Simulation summary

With r²SCAN+U shifted to the HSE06 gap, we obtain for Fr2K4Fe2O5 (C2/m) a n<sub>b</sub>(589 nm) of 1.89, a 589 nm refractive index along an indicatrix axis inclined at 44° to a of 1.91 and a refractive index n for 589 nm light polarised at 43° to the c axis of 1.96.
With r²SCAN shifted to the HSE06 gap, we obtain for SrAgF6 (P-1) a real part of the refractive index at 589 nm with the electric field 30° off the b axis of 2.05, a 589 nm refractive index along an indicatrix axis inclined at 37° to a of 2.22 and a refractive index n for 589 nm light polarised at 45° to the c axis of 2.79.
With r²SCAN shifted to the HSE06 gap, we obtain for RbAgC<sub>2</sub> (No. 123) an ordinary-ray index of refraction at a wavelength of 589 nm of 1.71 and a refractive index n<sub>c</sub> at 589 nm of 2.19.
With r²SCAN shifted to the HSE06 gap, we obtain for ordered TiPtSn<sub>0.5</sub>Si<sub>0.5</sub> (No. 6) a n<sub>b</sub>(589 nm) of 5.39, a 589 nm refractive index along an indicatrix axis inclined at 6° to a of 5.45 and a n(589 nm) nearly ⊥ ab of 5.54.
With r²SCAN shifted to the HSE06 gap, we obtain for Nb2Co2AlSb (I-42d) an ordinary-ray index of refraction at a wavelength of 589 nm of 6.27 and a refractive index n<sub>c</sub> at 589 nm of 6.25.
Calculations on K3Na3VBr8 (R-3m) with r²SCAN+U+rVV10 shifted to the HSE06 gap yield an ordinary-ray index of refraction at a wavelength of 589 nm of 1.68 and a refractive index n<sub>c</sub> at 589 nm of 1.69.
Calculations on C<sub>6</sub>H<sub>4</sub>Cl<sub>2</sub>N<sub>2</sub>O<sub>2</sub> (No. 14) with r²SCAN+rVV10 shifted to the HSE06 gap yield a 589 nm refractive index along an indicatrix axis inclined at 19° to a of 1.60, a n<sub>b</sub>(589 nm) of 2.16 and a refractive index n for 589 nm light polarised at 11° to the c axis of 2.46.
Calculations on C<sub>13</sub>H<sub>14</sub>N<sub>6</sub>O<sub>6</sub> (No. 2) with r²SCAN+rVV10 shifted to the HSE06 gap yield a 589 nm refractive index along an indicatrix axis inclined at 31° to a of 1.48, a RI (λ = 589 nm, close to the ac-plane normal) of 1.87 and a refractive index n for 589 nm light polarised at 43° to the c axis of 1.95.